First-principles data

Calculations on an isolated pair of neutral Ar and Sc atoms (lowest electronic state found, relative to the separate atoms) with scalar-relativistic ωB97M-V (remark: not checked against measurements) yield an interatomic potential energy U(r) at r = 1.1 Å of 62.73 eV, an interatomic potential energy U(r) at r = 1.2 Å of 43.91 eV, an interatomic potential energy U(r) at r = 1.3 Å of 31.00 eV, an interatomic potential energy U(r) at r = 1.4 Å of 21.93 eV, an interatomic potential energy U(r) at r = 1.5 Å of 15.44 eV and an interatomic potential energy U(r) at r = 1.6 Å of 10.80 eV.
With HSE06, we obtain for a Co substitutional on Hf in ordered Hf0.5Zr0.5O2 in No. 7 (total spin moment of 3 μB in the -2 charge state and 2 μB in the -3 charge state) (remark: from an extrapolated curve; such barriers missed their lab check, and real ones can be far lower) an electron capture barrier from Marcus theory (initial charge state -2) of 0.23 eV.
Calculations on the reaction HfCp2Me2 → HfC11H13* + CH3* (HfCp2Me2 = bis(cyclopentadienyl)dimethylhafnium) on bare copper(111) (in-plane cell area 0.88 nm², pressure of the gas 10 Pa) with transition-state theory on optB88-vdW//r2SCAN+rVV10 (remark: r2SCAN+rVV10 missed its lab check on sticking probabilities; crowded by its periodic images; from a constrained structure, not a true saddle; the product can fall back, so it assumes a further step that takes 1 s; with estimated vibrations) yield a log10(net TOF / s⁻¹) at 150 °C, without competing reactions of -7.9, a log10(net TOF / s⁻¹) at 250 °C, without competing reactions of -9.1, a log10(net TOF / s⁻¹) at 350 °C, without competing reactions of -9.9 and a log10(net TOF / s⁻¹) at 450 °C, without competing reactions of -10.5.
With r2SCAN ΔSCF, we obtain for an O atom (neighbours Ga at 1.87 Å (which has 4 O), Ga at 1.88 Å (4 O), Ga at 1.92 Å (4 O); 3.11 Å from the defect) at an O vacancy holding one H (charge +1; as H on metal; the missing O was bonded to 3 Ga; nearest metals Ga at 1.9 Å, Ga at 2.2 Å, Ga at 2.3 Å, Ga at 3.3 Å and Ga at 3.7 Å) in amorphous Ga2O3 (remark: not checked against measurements; a learned potential made the glass; without the cell's charged background, about 0.2 eV higher per unit of positive charge) a core-electron binding energy shift ΔCEBE of O 1s from the O mean in the defect-free film of 0.76 eV.
With rev-vdW-DF2, we obtain for H2 adsorbed on Ru(0001) precovered with 1.3 dmpd per nm² (1.59 nm² cell, dmpd: 2,4-dimethylpentadienyl) (remark: this method missed its lab check on clean surfaces; it may split as it lands; the clean surface's cell may differ in width) an adsorption energy difference from the bare surface (positive if weaker) of -0.01 eV.
With r2SCAN+rVV10//rev-vdW-DF2, we obtain for the reaction Mo(C6H6)* + O* → Mo(cyclo[CCHCHCHCHCH])* + OH* on Mo(321) (remark: the same calculation in rev-vdW-DF2 missed its lab check; the barrier may be far too high, as the path may not begin at the reactant's lowest pose) an activation energy relative to the separately adsorbed reactants of 1.67 eV.
Calculations on wurtzite Al0.75Sc0.25N doped with Be on 18.8% of cation sites and charge-compensated by vacancies on 6.25% of the N sites (unstressed, disorder represented by a single Al27Sc12Be9N45 quasirandom cell) with r2SCAN+rVV10 (remark: not checked against measurements) yield an a-axis lattice constant of 3.242 Å and a lattice parameter c of 4.803 Å.
Calculations on an O atom (bonded to 1 In and 2 Ga; 3.87 Å from the defect) at interstitial H (charge +1; as a hydroxyl; nearest metals Zn at 2.4 Å, In at 2.6 Å, In at 2.6 Å, Ga at 2.9 Å and Ga at 3.0 Å) in amorphous In-Ga-Zn oxide (In:Ga:Zn = 1:2:1) with LAK on r2SCAN geometries (remark: such values missed their lab check; a learned potential made the glass) yield a C_Q(¹⁷O) of 4.93 MHz.
With ωB97M-V//ωB97X-D3(BJ), we obtain for the gas-phase dissociation PHBr → PBr + H (remark: not checked against measurements) a bond dissociation energy at 0 K of 3.08 eV.
With PBE0-D3(BJ), we obtain for the gas-phase reaction Ni(CO)3(PH3) → Ni(CO)3 + PH3 (remark: this method missed its lab check) a bond dissociation enthalpy at 298 K of 95.4 kJ mol⁻¹ and an entropy change of the reaction at 298 K and 1 bar of 143 J/(mol K).
With CCSD(T)//ωB97X-D3(BJ), we obtain for the gas-phase DI channel e⁻ + CH2SH → 2e⁻ + HSCH⁺ + H (parent molecule: sulfanylmethyl radical) (remark: not checked against measurements) a thermodynamic threshold energy at 0 K of 12.37 eV.
With r2SCAN, we obtain for interstitial H in Al in No. 225 (108 atoms in the defect-free supercell) (remark: not checked against measurements) a site preference energy over off-center H in a vacant Al site (any replaced atom returned to the bulk) of 0.38 eV.
Calculations on the gas-phase dissociative electron attachment e⁻ + ZrCl3(NHtBu) → ZrCl3 + NHtBu⁻ with PBE0-D3(BJ)//ωB97X-D3(BJ) (remark: not checked against measurements) yield a thermodynamic threshold energy at 0 K of 3.47 eV.
Calculations on a Si atom (bonded to 2 O at 1.65 to 1.66 Å and 2 Si at 2.32 to 2.35 Å; 0.7 Å from the defect's centre; 0.9 Å into the Si from the interface) at a regular Si-Si bond with added H (charge -1; 0.5 Å into the Si from the interface) in a stack of SiO2 on (001) silicon (model 3) with r2SCAN ΔSCF on HSE06 geometries (remark: atoms' shifts narrowly missed their lab check; one small model of the interface; the passivant doesn't stay bonded at the defect; the named bond stays whole, and another breaks; the frozen core made Si's shifts 12% too large in test molecules) yield a Si 2p core-level binding-energy shift ΔE_B from the average peak position inside the pristine silicon of 1.34 eV.
With HSE06 + Boltzmann transport with a constant mean free path, we obtain for kingstonite (Rh3S4) in No. 12 (structure optimized with r2SCAN, axes chosen so that b > a > c) (remark: the same calculation in r2SCAN missed its lab check; the mean Hall coefficient's sign depends on the scattering that is assumed) a directionally averaged low-field Hall coefficient R_0 at T = 295 K of 3.03 ×10⁻¹⁰ m³/C.
With rev-vdW-DF2, we obtain for Cp-covered Si-terminated NbSi2(10-12) (surface cell area 2.05 nm²) (remark: lies above a mixture of thinner and denser layers in rev-vdW-DF2) a work function at a coverage of 4.9 per nm² of 4.08 eV and a mean atoms-in-molecules (Bader) net charge per adsorbate at 4.9 per square nanometre of -0.79 e.
With harmonic transition-state theory on rev-vdW-DF2, we obtain for the reaction IrO(MeCp)* → IrO* + (MeCp)* on Ir(111) (remark: this method missed its lab check on barriers; the path may rise further; only an estimate, as no saddle converged) a log10 of the rate constant of the forward reaction in s⁻¹ at 200 °C of 2.8, a log10 of the rate constant of the forward reaction in s⁻¹ at 300 °C of 4.9, a log10 of the rate constant of the forward reaction in s⁻¹ at 400 °C of 6.3 and a common logarithm of the rate constant of the back reaction in s⁻¹ per site, at 300 °C and unit coverages of -0.3.
With r2SCAN, we obtain for an O atom (bonded to 2 Ga and 1 Zn; 2.77 Å from the defect) at interstitial H (charge -1; as H on metal; nearest metals Ga at 1.6 Å, In at 1.9 Å, Ga at 2.7 Å, Zn at 3.1 Å and Ga at 3.2 Å) in amorphous In-Ga-Zn-O (In:Ga:Zn = 2:2:1) (remark: such values missed their lab check; a learned potential made the glass; usually not the lowest form at this charge) a C_Q(¹⁷O) of 5.42 MHz and an electric-field-gradient (EFG) asymmetry η of 0.33.
Calculations on a neutral Ca atom interacting with a neutral In atom in vacuum (lowest-lying state found, measured from the free-atom dissociation limit) with scalar-relativistic PBE0 (remark: not checked against measurements) yield an interatomic potential energy U(r) at r = 2 Å of 4.297 eV, an interatomic potential energy U(r) at r = 2.2 Å of 1.957 eV, an interatomic potential energy U(r) at r = 2.4 Å of 0.720 eV, an interatomic potential energy U(r) at r = 2.6 Å of 0.134 eV and an interatomic potential energy U(r) at r = 2.8 Å of -0.306 eV.
With LAK on r2SCAN geometries, we obtain for an O atom (bonded to 2 In and 2 Ga; to 2 In and 1 Ga without the defect; 2.75 Å from the defect) at an O vacancy holding two H (charge 0; as two H on metals; the missing O was bonded to 1 In, 1 Ga and 1 Zn; nearest metals Ga at 1.7 Å, Zn at 1.8 Å, In at 2.7 Å, Zn at 2.8 Å and In at 3.5 Å) in InGaZnO4 in a low-density amorphous state at 5.24 g/cm³ (remark: such values missed their lab check; a learned potential made the glass) a C_Q(¹⁷O) of 2.26 MHz.
With r2SCAN+rVV10, we obtain for Hf0.5Zr0.5O2, polar orthorhombic phase (Pca21) (film orientation (001), biaxial strain -1%, one Hf16Zr16O64 SQS, switching path: uniform, via Pbcm, oxygen through the cation planes) (remark: this method missed its lab check; real films switch at far lower fields) an intrinsic coercive field from the maximum slope of the switching path, forward of 16.0 MV/cm and an E_c (intrinsic, max. path slope, backward) of 16.0 MV/cm.
Calculations on ZrO2, o-phase, Pbca, antipolar (epitaxially strained to the (001) plane of the polar phase at +1% biaxial strain, in its own lowest-energy orientation) with LDA (remark: not checked against measurements) yield a pseudocubic short-axis length of 4.947 Å, an intermediate pseudo-cubic cell parameter of 5.066 Å and a max(a_pc, b_pc, c_pc) of 5.266 Å.
With HSE06 on r2SCAN geometries, we obtain for an O atom (neighbours Zn at 1.92 Å (which has 4 O), Ga at 1.94 Å (5 O), In at 2.19 Å (5 O), In at 2.35 Å (6 O); 3.21 Å from the defect) at an O vacancy (charge +2; the missing O was bonded to 1 Ga and 2 Zn; nearest metals Zn at 2.4 Å, Ga at 2.5 Å, Zn at 2.7 Å, Zn at 3.0 Å and Zn at 3.4 Å) in amorphous In-Ga-Zn oxide (In:Ga:Zn = 5:1:3) (remark: such values missed their lab check; a learned potential made the glass; includes a lasting rearrangement of the glass) a C_Q(¹⁷O) of -2.00 MHz and an electric-field-gradient (EFG) asymmetry η of 0.29.
With TASK on r2SCAN geometries, we obtain for InP (F-43m) with Si on 3.12% of the P sites (6.1×10²⁰ cm⁻³) (periodic array of neutral dopants, at the undoped r2SCAN+rVV10 lattice, no spin-orbit coupling) (remark: the same calculation in HSE06 missed its lab check) a Burstein–Moss shift of the undoped host at the same hole concentration in the rigid-band approximation of 0.329 eV, a conductivity effective mass of the undoped host with the same number of holes in the rigid-band model of 0.497 m₀ and an unscreened plasma frequency ħω_p (rigid-band model of the undoped host, same hole density) of 1.30 eV.